First-principles data

## BaGaBi [P3m1]
PBEsol results
E$_{form}$: -0.6 eV per atom

## BaCaGeBi [Pmmm, no. 47]
PET-OMAD-S (machine-learned potential) results
E$_{form}$: -0.6 eV per atom

## Sb2N2TeSe [P-1]
HSE06+D3(BJ) results
remark: doubtful: the cell isn't fully relaxed
E$_{form}$: 0.0 eV per atom

## CuAu-ordered GaCuS$_{2}$
LDA results
E$_{form}$: -0.7 eV per atom

## SnZnNa$_{2}$Se$_{3}$S [Cm, no. 8]
PBEsol results
E$_{form}$: -0.7 eV per atom

## RhNa$_{2}$O$_{2}$F [P$\bar{3}$m1, no. 164]
RPA@r2SCAN results
E$_{form}$: -1.9 eV per atom

## Rb-Pt compound Rb$_{2}$Pt [Fm$\bar{3}$m, no. 225]
MACE-MPA-0+D3(BJ) (machine-learned potential) results
E$_{form}$: 0.2 eV per atom

## TaMoSi (tantalum molybdenum silicide) [Fmmm, no. 69]
r2SCAN results
E$_{form}$: -0.4 eV per atom

## SrBi2S4 [R-3m]
r2SCAN+rVV10+SOC results
E$_{form}$: -1.0 eV per atom

## Hf-V-Rh compound HfV$_{2}$Rh$_{9}$ [P$\bar{3}$m1, no. 164]
r2SCAN results
E$_{form}$: -0.5 eV per atom

## GaIn$_{3}$As$_{4}$ (gallium indium arsenide) [P2/m, no. 10]
r2SCAN+rVV10 results
E$_{form}$: -0.1 eV per atom

## PtK$_{4}$P$_{2}$S$_{8}$ [P$\bar{1}$, no. 2]
r2SCAN results
E$_{form}$: -1.0 eV per atom

## Al$_{2}$GaBAs$_{4}$ [R3m, no. 160]
PET-OMat-S (machine-learned potential) results
E$_{form}$: -0.2 eV per atom

## CaSnS$_{3}$ (calcium tin sulfide) [R$\bar{3}$c, no. 167]
revTPSS results
E$_{form}$: -1.0 eV per atom

## IrAsTe [P213]
SOGGA11 results
E$_{form}$: -0.6 eV per atom

## alpha-GaN
PBEsol results
E$_{form}$: -0.6 eV per atom
experiment: formation enthalpy = -37.7 kcal/mol, or -0.817 eV/atom (standard heat of formation extracted from N2 equilibrium pressure curve, equilibrium N2 pressure)